With r2SCAN, we obtain for an O_3≡Si• dangling-bond centre near the interface of nitrided SiO₂ on Si₀.₇₅Ge₀.₂₅(110) strained to Si (6.1 Å into the amorphous SiO2 from interface 1, total charge 0, reaction: Si• + H2O → Si-OH + H) (remark: one path at one site in one model; the bonds that change differ from those named; only one step of a longer route, starting from an intermediate; not checked against measurements) a ΔE_TS vs. DB⁰ + H₂O(g) of 0.06 eV.
Calculations on a Si dangling bond (backed by three Si) near the interface of SiO2 on Si(001) (model 3) (0.8 Å into the Si from interface 2, total charge 0, reaction: Si• + H2O → Si-OH + H) with HSE06 (remark: one path at one site in one model; the bonds that change differ from those named; the released atom ends up bonded, not free; not checked against measurements) yield a ΔE_TS vs. DB⁰ + H₂O(g) of 1.05 eV.